Crystal & Symmetry & Theory & Remark & Result & experiment \\
\hline
PdPtGeSi & Pmn2$_{1}$, #31 & PET-OMat-S (machine-learned potential) & - & shear modulus (Hill average) 53.03 GPa; Young's modulus (Hill average) 141.7 GPa; highest zone-centre vibration of the computed cell 354.5 cm⁻¹; energy of mixing from Pt2GeSi and Pd2GeSi in the Pmn21 structure -2.306 meV/atom & - \\
ordered Hf$_{0.5}$Zr$_{0.5}$NCl & C2/m, #12 & PET-OMat-S+D3(BJ) (machine-learned potential) & - & shear modulus (Hill average) 25.84 GPa; Young's modulus (Hill average) 67.02 GPa; Poisson's ratio (Hill average) 0.296 & - \\
ordered Ga$_{0.4}$Al$_{0.6}$As$_{0.8}$Sb$_{0.2}$ & R3m, #160 & PET-MAD-S 1.6 (machine-learned potential) & - & shear modulus (Hill average) 38.16 GPa; Young's modulus (Hill average) 95.42 GPa; elastic constant C11 120.2 GPa; elastic constant C12 38.47 GPa; elastic constant C13 31.04 GPa; elastic constant C33 131.2 GPa & - \\
Cd3Hg3Se2STe3 & Cm & GGA-PBEsol & doubtful & shear modulus (Hill average) 12.87 GPa; Young's modulus (Hill average) 35.33 GPa; Poisson's ratio (Hill average) 0.372; longitudinal speed of sound in a polycrystal 3.050 km/s; transverse speed of sound in a polycrystal 1.376 km/s; elastic Debye temperature 147.4 K & - \\
Ta$_{2}$Nb$_{2}$PN$_{3}$ & C2, #5 & PET-MAD-S 1.6 (machine-learned potential) & - & shear modulus (Hill average) 173.0 GPa; Young's modulus (Hill average) 426.9 GPa; highest zone-centre vibration of the computed cell 570.2 cm⁻¹; energy of mixing from TaNbP2 and TaNbN2 in the Imm2 structure 274.9 meV/atom; Poisson's ratio (Hill average) 0.234; longitudinal speed of sound in a polycrystal 6.853 km/s & - \\
Pt2GeSi & Pmn21 & MACE-MPA-0 (machine-learned potential) & - & shear modulus (Hill average) 53.77 GPa; Young's modulus (Hill average) 146.0 GPa; highest zone-centre vibration of the computed cell 355.0 cm⁻¹; Poisson's ratio (Hill average) 0.357; longitudinal speed of sound in a polycrystal 4.356 km/s; transverse speed of sound in a polycrystal 2.052 km/s & - \\
Sc$_{2}$YInAl$_{2}$N$_{6}$ & P1, #1 & GGA-PBE & - & shear modulus (Hill average) 54.92 GPa; Young's modulus (Hill average) 146.0 GPa; highest zone-centre vibration of the computed cell 683.7 cm⁻¹; energy of mixing from ScInAlN3 and ScYAlN3 in the Cc structure 4.525 meV/atom; hole mass (harmonic mean over directions) 2.074 m_e & - \\
rock-salt PbSe & Fm-3m & rVV10+SOC & - & shear modulus (Hill average) 25.62 GPa; Young's modulus (Hill average) 65.33 GPa; elastic constant C11 116.2 GPa; elastic constant C12 14.46 GPa; elastic constant C44 15.56 GPa; Poisson's ratio (Hill average) 0.275 & shear modulus 25.3 GPa (300 K, from measured sound speeds, ultrasonic pulse-echo), Young's modulus 66.9 GPa (clausthalite), C11 123.7 GPa (rock salt, 298 K), C12 19.3 GPa (rock salt, 298 K), C44 16 GPa (cubic), Poisson's ratio 0.27 (polycrystal) \\
FeCoAs$_{2}$ & Pmn2$_{1}$, #31 & MACE-MPA-0 (machine-learned potential) & - & shear modulus (Hill average) 88.97 GPa; Young's modulus (Hill average) 222.1 GPa; Poisson's ratio (Hill average) 0.248; longitudinal speed of sound in a polycrystal 5.686 km/s; transverse speed of sound in a polycrystal 3.292 km/s; elastic Debye temperature 458.2 K & - \\
CoMnAs$_{2}$ & Pmn2$_{1}$, #31 & SevenNet-0 (machine-learned potential) & - & shear modulus (Hill average) 49.75 GPa; Young's modulus (Hill average) 131.3 GPa & - \\
Cd2SiGeAs4 & I-4 & GGA-PBE & - & shear modulus (Hill average) 28.46 GPa; Young's modulus (Hill average) 72.88 GPa; highest zone-centre vibration of the computed cell 354.3 cm⁻¹; energy of mixing from CdSiAs2 and CdGeAs2 in the I-42d structure -0.400 meV/atom; Poisson's ratio (Hill average) 0.280; longitudinal speed of sound in a polycrystal 4.301 km/s & - \\
ordered PbHf$_{0.5}$Zr$_{0.5}$O$_{3}$ & R3m, #160 & SevenNet-0 (machine-learned potential) & - & shear modulus (Hill average) 51.17 GPa; Young's modulus (Hill average) 134.6 GPa; elastic constant C11 219.2 GPa; elastic constant C12 93.45 GPa; elastic constant C13 74.71 GPa; elastic constant C33 176.0 GPa & - \\